Calculated properties

Calculations on interstitial H near the interface of HfO2/SiO2 on Si0.75Ge0.25(001) strained to Si (0.0 Å into the Si0.75Ge0.25 from interface 1, the upper (001) face of Si0.75Ge0.25 against SiO2, bonded to 1 Ge + 1 Si at charge +1, bonded to 1 Si at charge -1, Fermi level at the VBM of Si0.75Ge0.25, against H2 molecules) with HISS (remark: one site in one model; not checked against measurements) yield a formation energy of the +1 charge state of 0.26 eV, a formation energy of the 0 charge state of 0.86 eV and a formation energy of the -1 charge state of 1.87 eV.
With LAK on r²SCAN geometries, we obtain for a Zn atom (neighbours O at 1.87, 2.00 and 2.03 Å; nearest metal Zn at 2.75 Å; 1.94 Å from the defect) with the most spin in its sphere at an O vacancy with one H 2.7 Å away (charge 0; as H on metal; the missing O was bonded to 1 In and 3 Zn; the metals nearest to the vacant site are Zn at 1.8 Å, Zn at 1.9 Å, Zn at 1.9 Å, In at 2.6 Å and In at 2.9 Å) in amorphous In-Zn oxide (In:Zn = 1:2) (remark: not checked against measurements; a learned potential made the glass; it may ionize in a larger cell; the isotropic part lacks core polarization; this form is never the stable one in HSE06) an A_iso(⁶⁷Zn) of 307 MHz, a smallest-magnitude principal component of the zinc-67 hyperfine interaction of 295 MHz, a principal value of A(⁶⁷Zn) with the second-largest magnitude of 297 MHz and a ⁶⁷Zn hyperfine coupling Azz (largest-magnitude principal value) of 329 MHz.
Calculations on N-site-doped GaN (P63mc, [Cl]/([Cl]+[N]) = 6.25%, N_Cl = 2.7×10²¹ cm⁻³) (periodic dopants in charge state q = 0, undoped lattice parameters from r2SCAN, w/o SOC) with TASK on r²SCAN geometries (remark: not checked against measurements; the structure may be peculiar to so small a cell) yield a calculated energy gap between the highest occupied and lowest unoccupied bands of the doped cell on the k-point mesh of 0.641 eV.
Calculations on an O atom (bonded to 2 In, 1 Ga and 1 Zn; 3.28 Å from the defect) at an O vacancy holding two H (charge +2; as one H on metal and a hydroxyl; the missing O was bonded to 1 In, 2 Ga and 1 Zn; nearest metals Ga at 1.8 Å, Ga at 2.3 Å, In at 2.4 Å, Zn at 2.8 Å and Ga at 3.4 Å) in In-Ga-Zn oxide (amorphous, 2:3:1 metal atomic ratio) with r2SCAN (remark: such values missed their lab check; a learned potential made the glass) yield an electric quadrupole coupling constant C_Q of the O-17 nucleus of 2.92 MHz and an EFG tensor asymmetry of 0.32.
Calculations on the ligand transfer Cl* + Hacac → acac* + HCl, which hands acac to a top Ga atom (originally bonded to 3 N and 2 Cl) on GaN(0001) with 0.75 ML Cl (relative to top-layer Ga) (simulation cell with a 1.05 nm² cross-section parallel to the surface) with RPBE//r²SCAN+rVV10 (remark: not checked against measurements; the polar slab has an unscreened field) yield an E_ads before reaction (negative = bound) of 0.23 eV.
Calculations on cadmium selenide [P6₃mc] (wurtzite-type, sheared along [1̄21̄0] on (101̄0) with the remaining stresses relaxed to zero) with r2SCAN yield an E_strain at shear strain γ = 1.4% of 0.2 meV atom⁻¹, an E_strain at shear strain γ = 3.5% of 1.5 meV atom⁻¹, an E_strain at shear strain γ = 7% of 6.1 meV atom⁻¹, an E_strain at shear strain γ = 10.5% of 13.5 meV atom⁻¹, an E_strain at shear strain γ = 14% of 23.2 meV atom⁻¹ and an E_strain at shear strain γ = 17.5% of 34.8 meV atom⁻¹.
Calculations on the band of the torsion of OH bonded to Si (one mode per cell) at the reacting site after the step O-HfCl3* + iPrOH → O-HfCl2(OiPr)* + HCl (earlier: HfCl4 binds at O-H and loses Cl as HCl) on α-cristobalite SiO₂(101) slab bearing 4.9 single silanols (≡Si-OH) per square nanometer of surface (cell covering 1.6 square nanometres) with rev-vdW-DF2 (remark: not checked against measurements; the product may have lower forms) yield an absolute IR intensity A per cell (E-field perpendicular to the surface) of 3.0 km/mol.
With HSE06, we obtain for W on Ga's site near the interface of amorphous HfO2 on amorphous InGaZnO4 (2.8 Å into the amorphous InGaZnO4 from interface 1) (remark: one site in one model; one charge is only metastable; the glass itself may hold the carrier; includes a wider rearrangement of the stack) a +3/+1 trap level above the valence band edge of amorphous InGaZnO₄ of 3.08 eV.
With ωB97M-V/C-PCM//B3LYP-D4, we obtain for the reaction of NH₂OH with SiH₃(GeH₃) in water to give SiH₃(ONH₂) and GeH₄ (undissociated species, c = 1 mol/L, pure H2O as implicit solvent only) (remark: checked against only a few measurements) a Gibbs free energy change for the reaction at 25 °C of -59.7 kJ/mol.
Calculations on Ni on In's site in zinc-blende InP [F-43m] (in its lowest form at each charge) with DD-r²SCAN yield a (0/−1) acceptor level above the valence band of 0.39 eV, a ∂(ε(0/-1) − E_VBM)/∂P of 15 meV/GPa and a pressure coefficient of the (0/-1) transition level relative to the conduction band, as depth below the CBM of 73 meV/GPa. As measured, InP (F-43m) has a defect level above the valence band of 0.48 eV (for Ni, first acceptor, isolated substitutional, DLTS).
Calculations on an O atom (bonded to 4 In at 2.12 to 2.52 Å) in amorphous In2O3 (defect-free, quenched sample 7) with r2SCAN (remark: such values missed their lab check; a learned potential made the glass) yield an electric quadrupole coupling constant C_Q of the O-17 nucleus of -3.56 MHz and an EFG tensor asymmetry of 0.66.
With r²SCAN ΔSCF, we obtain for a random atom in amorphous InGaZnO4 (cooled at 3 K/ps) (defect-free) (remark: not checked against measurements; a learned potential made the glass) an avg. ΔBE(In 3d) (16 sites, vs. mean In BE of the defect-free film) of -0.08 eV, a XPS binding-energy shift of In 3d from the indium average in the defect-free film (lowest value among 16 sites) of -0.62 eV, an Eb(In 3d, highest of 16 sites) − Eb(In 3d, defect-free film mean) of 0.37 eV, a 1σ spread of the In 3d core-level binding-energy shift over 16 sites of 0.28 eV, an average In 3d binding energy shift of the 8 In atoms coordinated by 5 O, with respect to the In average in the defect-free film of 0.06 eV and an average In 3d binding energy shift of the 8 In atoms coordinated by 6 O, with respect to the In average in the defect-free film of -0.21 eV.